Computed values

Q: What does PBEsol ΔSCF on r2SCAN+rVV10 geometries give for a C atom (in CHO2; bonded to H and 2 O) of the adsorbed product of the step OH* + HCOOH → O2CH* + H2O on hydroxylated hexagonal La2O3(0001) (10.0 OH/nm²) (adsorbed at an areal density of 0.83/nm²) (remark: its lab check passed, but had no case like this; one of several forms of this termination; the surface is metastable, as it has a lower form; the product may have lower forms; a little less sure, as it converged slowly)?
A: The C 1s core-level binding energy (CLBE, from the surface's pre-adsorption vacuum level, aligned to one measured peak) is 292.46 eV.

Task: estimate the r2SCAN ΔSCF on r2SCAN+rVV10 geometries result for a C atom (bonded to 3 H and In; one of 3 alike) of intact adsorbed InMe3 on AlN(10-10) with coadsorbed OH and H, one on each first-layer Al and N atom, respectively (adsorbed at an areal density of 1.08/nm²) (remark: its lab check passed, but had no case like this; the surface is metastable, as it has a lower form).
Answer: C 1s core-level binding energy (CLBE, from the surface's pre-adsorption vacuum level, aligned to one measured peak) 287.89 eV

Task: estimate the PBEsol ΔSCF on r2SCAN geometries result for a C atom (bonded to 5 Ti at 2.00 to 2.11 Å; 2.0 Å from the defect's centre; 2.2 Å into the electrode from the electrode's other outer plane) at a Ti vacancy (4.1 Å into the electrode from the electrode's outer plane) in a stack of monoclinic HfO2(001) between Ti3AlC(001) electrodes (remark: atoms' shifts narrowly missed their lab check; one small model of the interface; the stack's own moments are left out).
Answer: C 1s BE (vs. EF, calibrated to one measured line) 281.96 eV, C 1s core-level shift relative to the mean binding energy inside the defect-free electrode -0.38 eV, initial-state contribution to the C 1s core-level shift relative to the mean line position inside the electrode without the defect -0.27 eV and core-hole relaxation part of the C 1s chemical shift with respect to the average line inside the electrode in the pristine structure -0.11 eV

Task: estimate the PBEsol ΔSCF on r2SCAN+rVV10 geometries result for a C atom (in C2H6Ga; bonded to 3 H and Ga; one of 2 alike) of the adsorbed product of the step O-H* + GaMe3 → O-GaMe2* + CH4 on hydroxylated monoclinic ZrO2(-111), with 2.3 terminal OH, 2.3 bridging OH and 2.3 H2O per nm² (coverage 0.75 per nm²) (remark: its lab check passed, but had no case like this; the product may have lower forms).
Answer: C 1s core-level binding energy (CLBE, from the surface's pre-adsorption vacuum level, aligned to one measured peak) 288.31 eV